antiferroelectric NaCN was studied in r2SCAN, where its formation energy relative to the convex hull equals 191 meV/atom, its cohesive energy equals 4.79 eV/atom and its density ρ equals 1.73 g/cc. In the lab, NaCN (Fm-3m) shows a density of 1.596 g/cm³.